First-principles data

Within MACE-MPA-0 (machine-learned potential), Ni2In-type FeNiGe ((11-20) plane strained biaxially by +2.4%, remaining dimensions unchanged) is found to have a ΔE vs. the undeformed cell of 13.06 meV/atom and a mean in-plane normal stress in the tension-positive convention of 6.621 GPa.
ordered CoGe₀.₂₅Si₀.₇₅ (R3) ((0001) plane strained biaxially by +3%, remaining dimensions unchanged) was studied in PET-OMAD-S (machine-learned potential), where its ΔE vs. the undeformed cell equals 27.40 meV/atom and its mean in-plane normal stress in the tension-positive convention equals 12.43 GPa.
zircon thorium germanate (-2% [100] uniaxial strain) was studied in DFT (PBEsol), where its ΔE vs. the undeformed cell equals 4.635 meV/atom and its uniaxial stress (tension positive) equals -5.288 GPa.
Within PBE+D3(BJ), Al₂NP (R3m) (under biaxial strain of -2% in the (0001) plane) is found to have a ΔE vs. the undeformed cell of 7.478 meV/atom and a mean in-plane normal stress in the tension-positive convention of -4.204 GPa.
La2PbS4 (I-42d) (-2.4% biaxial strain in the (110) plane, other dimensions held) was studied in PET-OMAD-S (machine-learned potential), where its ΔE vs. the undeformed cell equals 11.88 meV/atom and its mean in-plane normal stress in the tension-positive convention equals -3.591 GPa.
Within MACE-MPA-0 (machine-learned potential), Ti₈BiO₇ (Cmmm) ((001) plane strained biaxially by +2.4%, remaining dimensions unchanged) is found to have a ΔE vs. the undeformed cell of 9.507 meV/atom and a mean in-plane normal stress in the tension-positive convention of 4.743 GPa.
InGa₄AlP₆ (Cm) (under biaxial strain of +1.5% in the (100) plane) was studied in PET-OMAD-S (machine-learned potential), where its ΔE vs. the undeformed cell equals 4.400 meV/atom and its mean in-plane normal stress in the tension-positive convention equals 2.204 GPa.
Within SevenNet-l3i5 (machine-learned potential), ordered HfSn₀.₅Si₀.₅O₄ (I-4m2) (under biaxial strain of +2% in the (100) plane) is found to have a ΔE vs. the undeformed cell of 11.69 meV/atom and a mean in-plane normal stress in the tension-positive convention of 6.786 GPa.
TaWS₄ (P-3m1) (under biaxial strain of +2.4% in the (0001) plane) was studied in PBE+D3(BJ), where its ΔE vs. the undeformed cell equals 17.37 meV/atom and its mean in-plane normal stress in the tension-positive convention equals 6.249 GPa.
Within SevenNet-l3i5 (machine-learned potential), ordered CdSe₀.₅Te₀.₅ (P3m1) (under biaxial strain of +2.25% in the (0001) plane) is found to have a ΔE vs. the undeformed cell of 6.738 meV/atom and a mean in-plane normal stress in the tension-positive convention of 1.416 GPa.
Within EAM (force field), PdAu (R-3m) (under biaxial strain of +0.75% in the (0001) plane) is found to have a ΔE vs. the undeformed cell of 1.167 meV/atom and a mean in-plane normal stress in the tension-positive convention of 1.552 GPa.
Within rigid-ion Morse (force field), MgZn3O4 (R3m) (+3% uniaxial strain along [1-100], other dimensions held) is found to have a ΔE vs. the undeformed cell of 6.901 meV/atom and a uniaxial stress (tension positive) of 6.185 GPa.
Within WC, B20 cobalt monosilicide (P2₁3) (under biaxial strain of -4.5% in the (001) plane) is found to have a ΔE vs. the undeformed cell of 64.43 meV/atom.
TaNb₂AsP₂ (Cm) (+2% [100] uniaxial strain) was studied in DFT (r2SCAN), where its ΔE vs. the undeformed cell equals 3.829 meV/atom and its uniaxial stress (tension positive) equals 3.890 GPa.
GeSi₅ (Imm2) (+3.6% [100]/[001] shear strain) was studied in GFN1-xTB (tight binding), where its ΔE vs. the undeformed cell equals 4.907 meV/atom and its tangential stress equals 1.949 GPa.
ordered RuGe₀.₅Si₀.₅ (P2₁) (+4.5% [100] uniaxial strain, lateral dimensions fixed) was studied in DFT (PBEsol), where its ΔE vs. the undeformed cell equals 21.50 meV/atom and its uniaxial stress (tension positive) equals 10.85 GPa.
Eu₃FeO (Pm-3m) (under biaxial strain of -1% in the (110) plane) was studied in PET-OMat-S (machine-learned potential), where its ΔE vs. the undeformed cell equals 1.398 meV/atom and its mean in-plane normal stress in the tension-positive convention equals -0.873 GPa.
Within DFT (r2SCAN), TiNbCo4 (F-43m) (+1.5% biaxial strain in the (001) plane) (remark: doubtful) is found to have a ΔE vs. the undeformed cell of 3.993 meV/atom and a mean in-plane normal stress in the tension-positive convention of 3.426 GPa.
Within MACE-MPA-0 (machine-learned potential), Ti₃GeO₈ (Cmmm) (under biaxial strain of -1.2% in the (010) plane) is found to have a ΔE vs. the undeformed cell of 5.319 meV/atom and a mean in-plane normal stress in the tension-positive convention of -6.986 GPa.
Within Stillinger-Weber (force field), Cd₃S₂Se (Cm) (under biaxial strain of -1.5% in the (100) plane) is found to have a ΔE vs. the undeformed cell of 4.398 meV/atom and a mean in-plane normal stress in the tension-positive convention of -1.855 GPa.
ordered Hf₀.₂₅Ti₀.₇₅O₂ (C222) (+1.5% [100] uniaxial strain) was studied in DFT (LDA), where its ΔE vs. the undeformed cell equals 1.288 meV/atom and its uniaxial stress (tension positive) equals 2.377 GPa.
Within RPBE, β-silicon nitride (under biaxial strain of -1.6% in the (10-10) plane) is found to have a ΔE vs. the undeformed cell of 7.978 meV/atom and a mean in-plane normal stress in the tension-positive convention of -7.586 GPa.
Within SevenNet-l3i5 (machine-learned potential), Mn2AuZn (P4/mmm) (+2% uniaxial strain along [110]) (remark: doubtful: it relaxed to a cell whose proportions differ from the given one's by over 8%) is found to have a ΔE vs. the undeformed cell of 1.948 meV/atom and a uniaxial stress (tension positive) of 2.008 GPa.
Within SevenNet-0 (machine-learned potential), cadmium germanium arsenide (Amm2) ((001) plane strained biaxially by +2%, remaining dimensions unchanged) is found to have a ΔE vs. the undeformed cell of 5.417 meV/atom and a mean in-plane normal stress in the tension-positive convention of 1.539 GPa.
ordered Al₀.₁₂₅In₀.₁₂₅Ga₀.₇₅Sb (F-43m) (under biaxial strain of +1% in the (110) plane) was studied in DFT (r2SCAN), where its ΔE vs. the undeformed cell equals 1.984 meV/atom and its mean in-plane normal stress in the tension-positive convention equals 1.089 GPa.
Within SevenNet-0 (machine-learned potential), beta-potassium carbonate (+0.5% [010] uniaxial strain) is found to have a ΔE vs. the undeformed cell of 0.064 meV/atom and a uniaxial stress (tension positive) of 0.252 GPa.
Within MACE-MPA-0 (machine-learned potential), Mg₄VN₄ (P-43m) (under biaxial strain of -2.4% in the (001) plane) is found to have a ΔE vs. the undeformed cell of 12.87 meV/atom and a mean in-plane normal stress in the tension-positive convention of -7.235 GPa.
ordered Ga₁.₅Al₀.₅O₃ (Cm) (under biaxial strain of +1% in the (001) plane) was studied in GFN1-xTB (tight binding), where its ΔE vs. the undeformed cell equals 1.761 meV/atom and its mean in-plane normal stress in the tension-positive convention equals 2.510 GPa.
SnPtS₄ (P-3m1) (under biaxial strain of -1% in the (0001) plane) was studied in PBE+D3(BJ), where its ΔE vs. the undeformed cell equals 2.327 meV/atom and its mean in-plane normal stress in the tension-positive convention equals -1.841 GPa.
Within PET-MAD-S 1.6 (machine-learned potential), Ba₂SrTi₃O₉ (Pm) (under biaxial strain of -0.8% in the (001) plane) is found to have a ΔE vs. the undeformed cell of 1.086 meV/atom and a mean in-plane normal stress in the tension-positive convention of -1.740 GPa.
delafossite PdCoO₂ (-1% [11-20] uniaxial strain) was studied in PET-OMat-S (machine-learned potential), where its ΔE vs. the undeformed cell equals 0.816 meV/atom and its uniaxial stress (tension positive) equals -2.396 GPa.
NaInSe₂ (R-3m) (-1.2% [1-100] uniaxial strain) was studied in DFT (PBEsol), where its ΔE vs. the undeformed cell equals 0.833 meV/atom and its uniaxial stress (tension positive) equals -0.894 GPa.